DFT results

[MGGAC] CuCoNiW (F4̄3m), on the lattice of WRhCoCu: Fermi velocity averaged over the Fermi surface = 3.196 10⁵ m/s, spin polarization P close to the Fermi level = 40.93 %
[DFT-LDA] WHfCSi (R3m), at 10 GPa: Fermi velocity averaged over the Fermi surface = 3.612 10⁵ m/s
[WC] CuAu I (remark: doubtful): Fermi velocity averaged over the Fermi surface = 9.334 10⁵ m/s
[r²SCAN] SnAu (Pm3̄m) (remark: doubtful): Fermi velocity averaged over the Fermi surface = 13.20 10⁵ m/s
[GW (G0W0@PBE)] TiC (P6̄m2) (remark: doubtful): Fermi velocity averaged over the Fermi surface = 2.703 10⁵ m/s
[MS2] In₂NAs (R3m), on the lattice of In2NSb (remark: doubtful): Fermi velocity averaged over the Fermi surface = 3.333 10⁵ m/s
[GGA-PBEsol] TiS (P63/mmc), at 3 GPa: Fermi velocity averaged over the Fermi surface = 2.831 10⁵ m/s
[TM] AlAu₂Zr (Fm3̄m) (remark: doubtful): Fermi velocity averaged over the Fermi surface = 6.714 10⁵ m/s
[optB88-vdW] CuSc₃ (Pm3̄m): Fermi velocity averaged over the Fermi surface = 1.373 10⁵ m/s
[M11-L] L12 AgPt₃ (Pm3̄m), +1.5% uniaxial strain along [111]: Fermi velocity averaged over the Fermi surface = 4.371 10⁵ m/s
[GGA-PBEsol] InAgSeTe (R3m), -2.4% biaxial strain in the (0001) plane (remark: doubtful): Fermi velocity averaged over the Fermi surface = 3.536 10⁵ m/s
[GGA-PBEsol] PbZr₂B (R3̄m), on the lattice of Zr2GaB (remark: doubtful): Fermi velocity averaged over the Fermi surface = 4.944 10⁵ m/s
[GGA-PBEsol] Zn2AuAl (P4/mmm), on the lattice of Ag2AuAl (remark: doubtful): Fermi velocity averaged over the Fermi surface = 10.75 10⁵ m/s
[mBEEF] PrRbSe₂ (R3̄m): Fermi velocity averaged over the Fermi surface = 0.466 10⁵ m/s, spin polarization P close to the Fermi level = 100 %, largest local magnetic moment (spin contribution) = 1.954 μ_B
[DFT-LDA] GaCuNi₂ (P4/mmm), on the lattice of Ni2CuSn (remark: doubtful): Fermi velocity averaged over the Fermi surface = 3.190 10⁵ m/s
[HSEsol] B2 YSb (remark: doubtful): Fermi velocity averaged over the Fermi surface = 4.805 10⁵ m/s